Calculated properties

- orthorhombic Zr2BN (#63), (100) surface, 8.3 Å film: r2SCAN+rVV10 surface energy σ 2.98 J/m2
- monoclinic LaCN2F (#11), (110) surface, 12.6 Å film: PET-OMAD-S (machine-learned potential) surface energy σ 0.29 J/m2
- orthorhombic Ti2ZnGe3 (#38), (010) surface, 9.1 Å film: r2SCAN+D3(BJ) surface energy σ 2.29 J/m2
- orthorhombic BaInAs (#62), (001) surface, 9.5 Å film: LDA (remark: doubtful: it includes the strain energy of another functional's geometry) surface energy σ 0.64 J/m2
- LiYCu2P2 (P-3m1), (10-10) surface, 10.2 Å film: PBEsol surface energy σ 1.71 J/m2
- hexagonal UPt3 (#194), (0001) surface, 5.0 Å film: rVV10 surface energy σ 1.61 J/m2
- tetragonal BaAg2GaSn (#129), (100) surface, 11.8 Å film: vdW-DF3-opt2 (remark: doubtful: it includes the strain energy of another functional's geometry) surface energy σ 0.80 J/m2
- Rb3BAs2 (C2/c), (110) surface, 19.5 Å film: PBEsol surface energy σ 0.22 J/m2
- corundum-type divanadium trioxide, (11-20) surface, 4.8 Å film: r2SCAN surface energy σ 1.50 J/m2
- tetragonal BaPt4In6 (#121), (001) surface, 5.0 Å film: r2SCAN+SOC surface energy σ 1.02 J/m2
- Nb8Au (I4/mmm), (101) surface, 9.5 Å film: r2SCAN surface energy σ 2.49 J/m2
- YTaN2O (Pmc21), (010) surface, 12.2 Å film: r2SCAN surface energy σ 0.96 J/m2
- Sr2SbBr (R-3m), (11-20) surface, 7.1 Å film: HSE12 (remark: doubtful: it includes the strain energy of another functional's geometry) surface energy σ 0.62 J/m2
- orthorhombic HgZn2Te3 (#44), (010) surface, 6.6 Å film: Stillinger-Weber (force field) surface energy σ 0.69 J/m2
- Hf4ZnGa (P4/mcc), (101) surface, 4.0 Å film: HSE06 (remark: doubtful: it includes the strain energy of another functional's geometry) surface energy σ 1.85 J/m2
- cubic VGe (#198), (001) surface, 9.6 Å film: PBEsol surface energy σ 1.84 J/m2
- tetragonal LaNiSiN (#129), (100) surface, 9.5 Å film: r2SCAN+rVV10 surface energy σ 1.85 J/m2
- tetragonal Y4SiAs2Se (#119), (100) surface, 11.5 Å film: SOGGA (remark: doubtful: it includes the strain energy of another functional's geometry) surface energy σ 0.83 J/m2
- monoclinic RbBS3 (#14), (001) surface, 11.2 Å film: HSE06 surface energy σ 0.31 J/m2
- cubic Mg2NiAg (#225), (110) surface, 6.7 Å film: PET-OMat-S (machine-learned potential) surface energy σ 0.96 J/m2
- monoclinic FrAgF5 (#12), (100) surface, 13.3 Å film: OFR2 (remark: doubtful: it includes the strain energy of another functional's geometry) surface energy σ 0.13 J/m2
- rhombohedral InSbTe2 (#160), (11-20) surface, 4.3 Å film: r2SCAN surface energy σ 0.18 J/m2
- cubic WMo (#227), (111) surface, 7.3 Å film: PET-MAD-S 1.6 (machine-learned potential) surface energy σ 3.78 J/m2
- monoclinic In3Se2S2 (#12), (110) surface, 3.7 Å film: r2SCAN surface energy σ 0.39 J/m2